- Pt (100)/PdSb2 (100): r2SCAN+rVV10 work of separation (WoS) 3.04 J/m^2, minimum atom–atom distance between film and substrate 2.56 angstrom, work function of Pt minus that of PdSb2 1.11 eV
- Au (100)/Th3P4 (100): r2SCAN+rVV10 (remark: this method failed a lab check: work of separation) work of separation (WoS) 2.19 J/m^2
- EuOsSi2 (011) surface (#11): DFT (r2SCAN) WF 3.1 eV
- VRh3 (100)/NdSF (001): r2SCAN+rVV10 (remark: this method failed a lab check: work of separation) work of separation (WoS) 2.59 J/m^2
- Cu (100)/LaTe (100): r2SCAN+rVV10 work of separation (WoS) 1.64 J/m^2, minimum atom–atom distance between film and substrate 2.67 angstrom, work function of Cu minus that of LaTe 1.74 eV
- In (110)/Nb6C5 (021): r2SCAN+rVV10 work of separation (WoS) 2.05 J/m^2, minimum atom–atom distance between film and substrate 2.31 angstrom, work function of In minus that of Nb6C5 0.705 eV
- Ta2AlC (0001)/MgSiAs2 (110): r2SCAN+rVV10 (remark: this method failed a lab check: work of separation) work of separation (WoS) 3.09 J/m^2
- K2HgO2 (110)/TiO2 (101) [P42/mnm], coincidence cell 2: r2SCAN+rVV10 work of separation (WoS) 1.11 J/m^2, minimum atom–atom distance between film and substrate 1.90 angstrom, interface dipole barrier -2.45 eV
- Nb on GaP(001): DFT (r2SCAN) interface energy per unit area -0.561 J/m^2
- CaO (100) grown on K2Se3 (010): r2SCAN+rVV10 with HSE06 band edges Ev(CaO) - Ev(K2Se3) -1.02 eV, Ec(CaO) - Ec(K2Se3) 2.81 eV
- C2/c CaAl4O7(100) on P63/mmc MoTe2(0001): r2SCAN+rVV10 with HSE06 band edges Ev(CaAl4O7) - Ev(MoTe2) -2.00 eV, Ec(CaAl4O7) - Ec(MoTe2) 2.67 eV
- CsLaCdSe3 (#63): r2SCAN+rVV10 calculated direct band gap 2.57 eV